Relaxed structures from a DFT study of randomly placed Zn atoms on Ru sites in RuAl (Pm-3m); 11.8 per 100 lattice sites, or 24% of the Ru sites

They can include metastable forms, forms that only their symmetry keeps from distorting, and reference structures, such as a clean host or a free molecule. Many lattices were held, and may come from another functional. Learned potentials proposed many of the starting structures, and made any amorphous part.

A periodic cell (106 Al, 81 Ru and 25 Zn atoms), relaxed in PBEsol with the lattice free:
212
Lattice="0.0005 -12.0233 5.978 2.999 -6.0051 -11.9422 14.9895 3.0027 2.984" pbc="T T T"
Ru 3.02 -5.949 -11.828
Al 4.593 -7.438 -10.484
Al 10.563 -4.524 -10.412
Zn 3.039 -8.994 -9.006
Ru 5.96 -9.018 -8.955
Ru 9.01 -5.993 -9.041
Ru 12.007 -6.008 -8.983
Ru 2.901 -6.053 -8.846
Ru 5.96 -6.007 -8.83
Al 7.637 -7.541 -7.609
Al 7.583 -4.515 -7.568
Al 16.469 -4.502 -7.567
Al 4.539 -13.579 -7.512
Al 4.531 -10.587 -7.536
Al 7.518 -10.541 -7.527
Al 10.475 -10.379 -7.521
Al 4.546 -7.505 -7.513
Al 10.493 -7.508 -7.514
Al 13.411 -7.415 -7.485
Al 10.543 -4.579 -7.518
Al 13.42 -4.555 -7.521
Al 4.468 -4.512 -7.526
Zn 14.934 -3.01 -6.06
Ru 9.056 -12.096 -6.005
Ru 5.992 -11.955 -5.976
Zn 11.884 -12.032 -5.98
Zn 6.032 -9.093 -5.992
Ru 12.08 -9.062 -6.021
Ru 8.957 -9.048 -6.035
Ru 3.081 -8.906 -6.029
Zn 2.96 -6.01 -6.043
Zn 6.167 -6.02 -5.959
Ru 8.923 -5.962 -5.99
Ru 11.969 -6.021 -5.969
Zn 5.877 -2.936 -5.953
Ru 6.005 -15.005 -5.91
Zn 3.052 -12.044 -5.945
Ru 17.88 -8.989 -5.949
Zn 14.99 -8.885 -5.883
Ru 15.024 -5.988 -5.944
Ru 3.043 -3.151 -5.941
Zn 9.156 -3.041 -5.938
Ru 11.998 -3.034 -5.914
Ru 2.966 -14.919 -5.839
Al 4.567 -16.561 -4.454
Al 16.519 -10.569 -4.472
Al 7.528 -10.539 -4.479
Al 10.497 -10.4 -4.502
Al 10.491 -7.532 -4.483
Al 13.344 -7.503 -4.485
Al 13.384 -4.562 -4.475
Al 16.441 -1.447 -4.498
Al 7.438 -16.555 -4.402
Al 10.522 -13.562 -4.405
Al 13.448 -13.612 -4.434
Al 4.659 -13.493 -4.445
Al 7.416 -13.506 -4.449
Al 4.513 -10.516 -4.367
Al 13.46 -10.469 -4.445
Al 4.532 -7.584 -4.404
Al 7.617 -7.562 -4.391
Al 16.554 -7.452 -4.449
Al 10.564 -4.6 -4.384
Al 4.478 -4.488 -4.392
Al 7.554 -4.528 -4.354
Al 16.391 -4.509 -4.435
Al 1.441 -4.424 -4.416
Al 10.597 -1.438 -4.404
Al 13.381 -1.404 -4.445
Ru 3.015 -12.102 -3.053
Ru 12.006 -11.986 -3.067
Ru 15.056 -8.99 -3.076
Ru 5.92 -5.981 -3.063
Ru 11.955 -15.004 -2.951
Zn 3.023 -14.931 -3.001
Ru 8.981 -14.941 -2.958
Ru 6.048 -11.985 -2.96
Ru 9.004 -9.117 -2.986
Ru 2.998 -8.99 -3.027
Ru 6.028 -9.007 -3.014
Ru 12.022 -9.027 -2.999
Zn 14.917 -6.168 -2.964
Ru 8.996 -6.063 -2.988
Ru 9.011 -2.999 -3.05
Ru 5.942 -2.935 -2.957
Ru 5.966 -15.024 -2.864
Ru 14.972 -14.95 -2.91
Zn 14.954 -12.061 -2.9
Zn 9.017 -11.997 -2.935
Ru 12.052 -6.035 -2.931
Ru 12.08 -3.007 -2.863
Zn 2.962 -2.856 -2.9
Zn 14.874 -2.916 -2.864
Zn 2.967 -6.168 -2.846
Al 10.442 -1.465 -1.587
Al 16.56 -13.558 -1.487
Al 7.43 -13.492 -1.48
Al 10.622 -13.518 -1.471
Al 13.341 -13.526 -1.479
Al 4.514 -13.392 -1.476
Al 1.497 -10.534 -1.514
Al 4.502 -10.505 -1.471
Al 16.389 -10.456 -1.455
Al 7.49 -7.535 -1.477
Al 10.507 -7.539 -1.481
Al 4.533 -4.577 -1.46
Al 7.559 -4.564 -1.532
Al 10.435 -4.61 -1.547
Al 16.456 -4.585 -1.462
Al 7.63 -1.483 -1.494
Al 7.448 -10.468 -1.411
Al 10.576 -10.46 -1.437
Al 13.423 -10.447 -1.425
Al 1.39 -7.611 -1.435
Al 4.582 -7.61 -1.416
Al 13.4 -7.596 -1.396
Al 16.522 -7.529 -1.41
Al 13.456 -4.609 -1.435
Al 1.408 -4.514 -1.415
Al 1.445 -1.385 -1.4
Al 4.484 -1.391 -1.417
Al 13.5 -1.371 -1.443
Ru 9.018 -12.126 -0.086
Ru 15.004 -12.105 -0.075
Ru 2.957 -9.038 -0.053
Ru 2.973 -6.038 -0.112
Ru 14.984 -6.033 -0.081
Ru 3.036 -2.997 -0.099
Ru 6.048 0.096 -0.093
Ru 2.995 -12.074 -0.042
Ru 11.995 -12.009 0
Ru 9.024 -9.046 -0.043
Ru 14.998 -9.031 -0.038
Ru 8.967 -6.036 0
Zn 11.943 -3.125 -0.047
Zn 6.019 -3.002 0.007
Ru 9.099 -2.986 -0.038
Ru 14.974 -2.994 -0.047
Ru 3.037 0.03 0.011
Ru 15.028 0.045 0.02
Ru 9.074 0.061 -0.047
Zn 11.961 0.2 0.025
Ru 6.03 -12.061 0.113
Ru 5.994 -9.032 0.073
Ru 11.977 -9.004 0.066
Ru 5.999 -5.966 0.084
Ru 11.967 -5.972 0.064
Al 1.44 -13.453 1.419
Al 4.388 -10.489 1.419
Al 7.589 -10.481 1.421
Al 4.393 -7.584 1.434
Al 7.554 -7.589 1.429
Al 1.542 -4.593 1.412
Al 4.335 -4.533 1.435
Al 4.407 -13.458 1.45
Al 7.577 -13.511 1.514
Al 1.494 -10.533 1.482
Al 10.497 -10.515 1.496
Al 13.492 -10.511 1.502
Al 16.427 -10.493 1.519
Al 1.487 -7.547 1.474
Al 10.465 -7.519 1.512
Al 13.48 -7.509 1.502
Al 10.383 -4.653 1.511
Al 13.581 -4.64 1.487
Al 7.657 -4.498 1.454
Al 4.443 -1.426 1.507
Al 7.581 -1.442 1.474
Al 10.4 -1.43 1.483
Al 13.62 -1.416 1.506
Al 10.431 1.59 1.565
Al 13.563 1.605 1.577
Ru 5.99 -3.079 2.793
Ru 8.978 -12.007 2.938
Ru 14.999 -9.012 2.936
Zn 5.998 -6.028 2.885
Zn 11.992 -3.018 2.91
Ru 12.012 -0.049 2.921
Ru 3.013 -12.075 2.977
Ru 15.022 -12.071 2.962
Zn 6.012 -11.973 2.972
Ru 5.948 -9.087 3.027
Ru 2.972 -9.045 2.983
Ru 8.953 -9.013 2.96
Ru 12.002 -9.007 2.992
Ru 14.971 -6.058 3.01
Ru 2.991 -6.017 2.972
Ru 9.069 -3.013 2.952
Ru 14.891 -3.013 2.986
Ru 12.01 -11.978 3.12
Ru 8.895 -6.037 3.098
Ru 11.96 -5.937 3.087
Ru 15.034 0.033 3.071
Al 10.44 -10.408 4.408
Al 13.571 -10.424 4.434
Al 7.469 -7.628 4.399
Al 10.485 -7.608 4.383
Al 13.572 -7.612 4.415
Al 10.435 -4.526 4.438
Al 13.515 -1.455 4.422
Al 1.491 -10.507 4.508
Al 4.36 -10.507 4.47
Al 7.614 -10.502 4.45
Al 4.385 -7.534 4.453
Al 13.591 -4.571 4.452
Zn 12.102 -6.166 5.869
Zn 5.955 -9.044 5.986
Ru 8.95 -8.951 5.978
Ru 11.981 -8.976 6.011
Ru 15.011 -9.027 5.992
Ru 14.921 -6.015 6.033
Al 13.598 -7.601 7.512

A periodic cell (106 Al, 81 Ru and 25 Zn atoms), relaxed in PBEsol with the lattice free:
212
Lattice="-3.0084 5.9517 -11.9921 3.0072 -11.9088 -5.9987 -15.0448 -2.9788 -0.0009" pbc="T T T"
Al -13.605 -7.451 -16.589
Al -4.502 -7.51 -16.598
Al -10.385 -7.445 -16.588
Al -1.629 -4.53 -16.553
Al -7.614 -7.526 -16.508
Al -4.467 -4.384 -16.481
Zn -11.984 -9.066 -15.01
Ru -9.119 -8.928 -15.006
Ru -3.153 -6.098 -14.989
Zn -15.212 -6.009 -15.046
Zn -11.842 -5.965 -14.988
Ru -8.989 -5.881 -14.986
Ru 0.022 -5.829 -14.998
Ru -6.077 -3.081 -14.975
Zn -12.088 -2.893 -14.963
Zn -6.008 -5.98 -14.87
Ru -15.02 -3.12 -14.907
Zn -8.895 -3.013 -14.896
Ru -2.981 -3.045 -14.939
Al -16.64 -1.388 -13.562
Al -13.511 -7.569 -13.459
Al -1.663 -4.639 -13.492
Al -13.541 -4.504 -13.464
Al -4.506 -1.513 -13.457
Al -1.636 -1.498 -13.493
Al -13.591 -1.342 -13.527
Al -13.614 -10.484 -13.44
Al -10.41 -7.482 -13.386
Al -7.585 -7.536 -13.422
Al -1.451 -7.4 -13.414
Al -10.46 -4.491 -13.354
Al -4.466 -4.448 -13.377
Al -10.491 -1.392 -13.436
Al -7.432 -1.422 -13.418
Al -7.49 1.435 -13.427
Al -4.442 1.411 -13.435
Al -4.525 -7.533 -13.322
Al -7.5 -4.476 -13.311
Ru -2.978 -9.102 -12.054
Ru -11.993 -8.998 -12.069
Ru -12.116 -5.993 -12.073
Ru -12.09 -2.976 -12.076
Ru -9.011 3.035 -12.083
Ru -6.034 -9.085 -12.003
Ru -9.017 -8.989 -11.976
Ru -0.006 -8.964 -11.983
Ru -3.055 -6.055 -11.958
Ru -9.013 -5.986 -11.973
Ru -6.047 -6.027 -12.018
Ru -0.004 -5.893 -11.994
Ru -5.985 -2.977 -11.974
Ru -9.033 -2.931 -12.033
Zn -15.094 -2.833 -12.013
Ru -15.106 -0.014 -12.036
Ru -12.049 -0.045 -12.026
Ru -9.005 0.044 -12.012
Ru -5.977 0.036 -11.981
Ru -2.9 0.002 -11.985
Ru -12.029 2.944 -12.03
Ru -6.002 2.973 -12.035
Ru -3.06 2.993 -12.024
Zn -15.104 -6.168 -11.931
Ru -2.887 -3.005 -11.886
Ru -15.045 2.957 -11.86
Al -13.6 -10.38 -10.584
Al -13.441 -4.484 -10.589
Al -10.477 -4.536 -10.574
Al -10.46 -1.392 -10.587
Al -4.542 -1.414 -10.558
Al -13.47 1.407 -10.567
Al -16.664 1.458 -10.556
Al -4.495 4.553 -10.573
Al -10.446 -10.432 -10.519
Al -7.618 -10.383 -10.469
Al -4.485 -10.36 -10.476
Al -13.346 -7.617 -10.497
Al -10.513 -7.488 -10.484
Al -7.523 -7.484 -10.478
Al -4.552 -7.508 -10.478
Al -1.498 -7.472 -10.497
Al -1.619 -4.663 -10.496
Al -4.594 -4.564 -10.546
Al -7.515 -4.468 -10.489
Al -13.583 -1.35 -10.539
Al -7.498 -1.433 -10.507
Al -1.544 -1.433 -10.49
Al -10.537 1.494 -10.515
Al -7.55 1.479 -10.546
Al -4.442 1.457 -10.548
Al -1.589 1.591 -10.434
Zn -12.027 -2.917 -9.202
Zn -14.904 -5.978 -9.123
Ru -14.974 -3.059 -9.113
Ru -9.086 -2.954 -9.06
Zn -12.076 -11.888 -8.963
Ru -6.04 -9.052 -9.008
Ru -2.993 -8.95 -9.01
Ru 0.096 -8.927 -9.028
Ru -6.027 -5.964 -8.992
Ru 0.001 -5.863 -9.018
Zn -3.127 -3.007 -9.045
Ru -5.957 -2.919 -9.018
Ru -12.042 -0.069 -9
Ru -2.989 -0.043 -8.996
Ru -15.075 0.062 -9.014
Ru -9.016 0.054 -8.973
Zn -5.962 2.987 -8.99
Ru -9.003 3.109 -9.037
Ru -3.097 3.051 -9.009
Ru -8.946 -11.931 -8.92
Ru -12.015 -9.095 -8.927
Ru -9.031 -8.953 -8.945
Ru -9.029 -5.951 -8.946
Ru -12.068 -5.933 -8.892
Ru -3.045 -5.924 -8.875
Ru -5.995 0.126 -8.918
Zn -6.032 -11.858 -8.836
Al -1.451 -10.325 -7.571
Al -13.509 -7.53 -7.579
Al -10.495 -7.505 -7.609
Al -7.464 -7.49 -7.578
Al -4.591 -7.493 -7.563
Al -1.433 -7.48 -7.581
Al -13.542 -4.401 -7.574
Al -10.463 -4.425 -7.617
Al -7.482 -4.377 -7.585
Al -10.517 -1.477 -7.631
Al -7.536 -1.535 -7.627
Al -10.623 1.544 -7.604
Al -7.604 1.531 -7.563
Al -4.478 -10.273 -7.492
Al 1.353 -7.422 -7.501
Al -4.668 -4.45 -7.498
Al -1.46 -4.489 -7.547
Al -4.506 -1.481 -7.514
Al -13.626 -1.401 -7.518
Al -1.503 -1.396 -7.489
Al -4.332 1.477 -7.502
Al -1.486 1.502 -7.511
Al -10.454 -13.419 -7.407
Al -10.361 -10.44 -7.441
Al 1.394 -10.446 -7.424
Al -7.586 -10.334 -7.372
Al -13.45 1.371 -7.419
Zn -3 -11.895 -6.147
Zn -9.186 0.021 -6.121
Ru -5.913 -11.856 -6.045
Ru -0.155 -11.895 -5.999
Ru -12.053 -11.794 -6.041
Ru 2.981 -11.825 -6.006
Zn -12.039 -9.025 -6.046
Ru -6.02 -8.871 -5.958
Ru -2.999 -8.859 -5.994
Ru -0.017 -8.874 -5.992
Zn -8.968 -5.969 -6.042
Zn -2.987 -5.985 -6.039
Zn -12.091 -5.894 -6.01
Ru -6.07 -5.916 -6.011
Ru 0.039 -5.827 -6.005
Ru -2.965 -3.078 -6.046
Ru -14.901 -3.049 -6.033
Ru -9.114 -2.956 -6.016
Ru -11.932 -0.138 -5.962
Ru -3.001 -0.063 -5.998
Zn -5.939 0.025 -6.02
Zn -0.052 -2.953 -5.897
Zn -12.027 -2.927 -5.906
Ru -6.019 -2.872 -5.94
Ru -15.023 -0.031 -5.918
Ru -9.002 -11.88 -5.833
Ru -9.057 -8.791 -5.842
Al -7.414 -10.394 -4.568
Al -4.501 -10.366 -4.572
Al -7.614 -1.5 -4.552
Al -1.545 1.433 -4.578
Al -10.543 -10.427 -4.519
Al -7.389 -7.393 -4.481
Al -4.508 -7.422 -4.483
Al 1.367 -7.445 -4.497
Al -4.575 -4.488 -4.541
Al -7.535 -4.443 -4.523
Al -4.419 -1.494 -4.524
Al -1.487 -1.351 -4.484
Al -13.601 -7.514 -4.35
Al -10.63 -7.464 -4.436
Al -1.472 -7.504 -4.408
Al -1.457 -4.535 -4.447
Al -10.481 -4.402 -4.357
Al -13.511 -1.453 -4.432
Al -10.552 -1.519 -4.368
Al -4.433 1.51 -4.44
Al -13.622 -4.362 -4.302
Ru -12.07 -5.969 -3.151
Ru -9.004 -6.021 -3.095
Ru -3.034 -5.901 -3.056
Ru -0.019 -5.976 -2.989
Ru -6.007 -5.903 -3
Ru -12.04 -2.978 -2.952
Zn -6.118 -2.968 -2.978
Zn -2.848 -2.999 -2.98
Ru -8.991 -2.928 -3.014
Ru -0.107 -2.925 -3.039
Ru -15.08 -2.825 -2.981
Ru -6.102 -0.102 -3.035
Ru -3.06 -0.06 -2.991
Al -10.552 -4.479 -1.49
Al -7.589 -4.529 -1.462
Al -13.584 -4.427 -1.478
Al -4.443 -1.513 -1.517
Al -10.584 -1.552 -1.38
Al -7.6 -1.549 -1.439
Al -1.466 -1.384 -1.433

A periodic cell (106 Al, 81 Ru and 25 Zn atoms), relaxed in PBEsol with the lattice free:
212
Lattice="0.0013 -5.952 11.9722 -9.047 8.9397 5.9911 -12.0515 -8.929 -2.9949" pbc="T T T"
Al -10.423 -7.51 -1.488
Al -13.544 -7.494 -1.436
Ru -14.975 -5.909 -0.085
Zn -12.022 -5.887 0.038
Ru -9.05 -2.839 0.04
Ru -6.013 -2.783 -0.001
Ru -12.056 -8.857 0.105
Ru -9.088 -5.878 0.083
Al -16.49 -4.356 1.437
Al -7.462 -4.365 1.418
Al -13.523 -1.534 1.45
Al -10.464 -7.454 1.463
Al -13.636 -7.435 1.451
Al -10.506 -4.355 1.515
Al -13.696 -4.333 1.517
Al -4.599 -4.416 1.564
Al -10.661 -1.562 1.587
Al -7.544 -1.567 1.636
Al -1.41 -1.548 1.581
Al -4.509 -1.615 1.65
Al -4.552 1.547 1.687
Ru -9.063 0.064 2.883
Zn -11.942 -9.007 3
Ru -9.077 -8.829 2.991
Ru -15.12 -6.023 2.973
Ru -6.053 -5.966 2.985
Zn -8.875 -5.941 2.972
Ru -9.072 -3.052 3.032
Ru -18.013 -2.996 3.006
Ru -6.066 -3.011 3.042
Ru -2.995 -3.04 2.987
Ru -15.087 -2.87 3.015
Ru -18.012 -0.012 2.999
Zn -15.121 0 2.998
Ru -3.015 -0.021 2.968
Ru -12.114 0.072 3.037
Zn -8.982 3.036 2.986
Zn -12.204 -5.843 3.081
Ru -12.091 -3.053 3.11
Ru -6.037 -0.009 3.077
Ru -6.089 3.017 3.128
Al -7.623 -1.565 4.447
Al -4.516 -1.61 4.398
Al -1.477 -1.58 4.412
Al -10.513 -1.43 4.423
Al -4.481 1.529 4.382
Al -10.456 -10.488 4.527
Al -7.452 -7.477 4.545
Al -10.476 -4.452 4.529
Al -4.505 -4.477 4.51
Al -13.764 -4.436 4.529
Al -19.573 -1.458 4.517
Al -13.577 -1.481 4.508
Al -10.53 1.419 4.517
Al -7.572 1.441 4.459
Al -13.697 4.58 4.495
Al -10.513 4.573 4.534
Al -7.543 4.63 4.515
Al -13.519 -10.546 4.597
Al -13.635 -7.406 4.598
Al -10.488 -7.433 4.571
Al -16.524 -4.398 4.567
Al -7.45 -4.437 4.567
Al -16.622 -1.509 4.579
Al -13.62 1.5 4.561
Al -16.631 1.579 4.566
Ru -12.051 -8.95 5.842
Ru -15.109 -8.963 5.884
Ru -9.029 -8.92 5.945
Ru -12.078 -5.89 5.878
Ru -15.055 0.008 5.939
Ru -9.014 3.004 5.926
Ru -15.043 3.054 5.944
Ru -9.026 -5.925 5.958
Ru -18.072 -2.974 5.973
Ru -15.037 -2.951 6.049
Zn -12.049 -2.963 5.998
Ru -9.115 -2.952 6.032
Ru -6.026 -2.908 6.022
Ru -3.006 -2.835 6.01
Zn -6.069 -0.149 5.974
Ru -18.071 0.024 6.002
Ru -12.088 0.02 6.039
Ru -8.996 0.012 5.958
Zn -3.051 -0.04 6.032
Zn -5.995 3.107 5.967
Ru -12.073 5.942 6.011
Ru -9.032 6.011 5.998
Ru -12.014 -12.005 6.077
Ru -15.11 -5.951 6.066
Ru -5.991 -5.956 6.056
Zn -12.09 3.028 6.1
Al -13.569 -10.322 7.383
Al -10.45 -10.342 7.408
Al -16.679 -7.492 7.378
Al -13.494 -7.517 7.394
Al -10.547 -7.462 7.434
Al -7.589 -7.491 7.393
Al -4.449 -7.507 7.398
Al -7.549 -4.456 7.356
Al -16.65 -4.422 7.445
Al -4.447 -4.414 7.424
Al -19.498 -1.525 7.449
Al -10.481 -1.397 7.412
Al -16.509 1.454 7.42
Al -10.46 1.462 7.393
Al -10.539 -4.593 7.467
Al -13.558 -4.47 7.487
Al -1.605 -4.371 7.533
Al -16.582 -1.462 7.497
Al -13.698 -1.475 7.514
Al -7.59 -1.542 7.49
Al -7.591 1.439 7.463
Al -13.703 1.514 7.489
Al -10.52 4.576 7.472
Al -7.528 4.629 7.45
Al -4.546 -1.629 7.61
Al -4.542 1.544 7.585
Zn -6.042 -5.981 8.833
Ru -6.085 -0.043 8.828
Ru -12.104 -14.763 8.948
Zn -11.906 -11.875 8.89
Ru -12.063 -9.045 8.93
Ru -15.096 -8.868 8.919
Ru -6.027 -8.861 8.93
Ru -18.179 -5.969 8.929
Ru -12.055 -5.967 8.922
Ru -11.966 -2.878 8.885
Ru -11.939 2.879 8.903
Ru -6.169 2.975 8.88
Zn -9.03 3.052 8.914
Ru -9.019 -11.875 9.015
Ru -9.048 -8.857 8.966
Zn -15.08 -5.989 8.954
Ru -3.039 -5.994 9.049
Ru -6.123 -3.082 9.002
Zn -9.068 -3.012 8.995
Ru -18.035 -2.934 8.988
Ru -15.05 -0.01 9.005
Zn -12.073 0.014 8.957
Ru -9.088 -0.02 8.997
Ru -9.012 5.903 9.03
Ru -8.942 -5.854 9.082
Ru -15.034 -3.075 9.071
Ru -3.024 -3.006 9.133
Al -4.461 -7.567 10.398
Al -10.63 -7.506 10.401
Al -7.561 -7.515 10.431
Al -16.729 -4.488 10.436
Al -13.419 -4.472 10.442
Al -4.542 -4.464 10.427
Al -16.624 -1.419 10.428
Al -4.624 -1.436 10.401
Al -7.451 1.382 10.422
Al -13.626 -10.268 10.453
Al -10.408 -10.305 10.469
Al -7.533 -10.338 10.48
Al -16.662 -7.485 10.481
Al -13.49 -7.505 10.471
Al -10.662 -4.475 10.467
Al -1.545 -4.471 10.462
Al -19.478 -4.353 10.494
Al -13.576 -1.5 10.456
Al -7.498 -1.485 10.538
Al -10.58 1.47 10.524
Al -13.608 1.563 10.519
Al -10.636 4.56 10.504
Al -7.433 4.578 10.49
Al -7.515 -4.445 10.572
Al -10.504 -1.501 10.59
Ru -15.07 -8.841 11.938
Ru -18.141 -5.964 11.937
Ru -15.1 -5.868 11.851
Ru -12.076 -0.011 11.877
Ru -5.997 -0.032 11.927
Ru -9.024 0.085 11.942
Ru -12.044 -9.039 11.987
Zn -2.943 -6.11 11.999
Ru -12.044 -6 11.96
Zn -9.154 -6 11.987
Ru -5.972 -3.11 12.015
Zn -15.115 -2.983 11.953
Ru -12.06 -2.954 11.995
Ru -18.006 -2.946 12.012
Zn -3.157 -2.847 11.997
Ru -15.065 -0.061 11.951
Ru -11.963 3.007 11.993
Zn -9.03 2.993 12.014
Ru -9.03 5.911 12.011
Zn -5.927 -6.01 12.134
Ru -9.041 -3.063 12.071
Al -16.625 -7.454 13.382
Al -13.541 -4.551 13.357
Al -10.664 -4.492 13.445
Al -13.596 -1.379 13.43
Al -10.531 -1.387 13.375
Al -7.471 -1.44 13.404
Al -19.41 -4.462 13.501
Al -16.671 -4.482 13.465
Al -16.627 -1.396 13.529
Al -4.585 -1.398 13.538
Al -10.656 1.393 13.484
Al -7.438 1.385 13.461
Al -7.437 -4.432 13.568
Ru -14.998 -3.048 14.858
Zn -12.191 -2.933 14.887
Ru -9.042 0.022 14.924
Ru -12.05 -0.114 14.968
Ru -6.061 -0.013 14.982
Zn -8.988 2.98 15.049
Al -10.54 1.377 16.451
Al -7.46 1.46 16.545
